Calculated properties

Formula  Case  Functional  Remark  Isotropic ²⁷Al HFCC [MHz]  ²⁷Al anisotropic hyperfine constant b (A∥ = a + 2b) [MHz]
aluminum nitride  nearest-neighbor B(Al)–Y(Al) pair, charge +1, spin 1/2, about Cs symmetry, nucleus: Al with 4 N at 1.85 to 1.91 Å, 1.91 Å from the atom with the most spin, mean of 2 alike  r2SCAN on HSE06 geometries  the isotropic part lacks core polarization  -26.3  1.15
sapphire (aluminum oxide)  nearest-neighbor C(O)–Zr(Al) pair, charge 0, spin 1/2, about C1 symmetry, nucleus: Al with 5 O at 1.87 to 2.05 Å and 1 C at 1.92 Å, 1.92 Å from the atom with the most spin  DD-PBE0 on HSE06 geometries  the isotropic part lacks core polarization  -36.6  0.53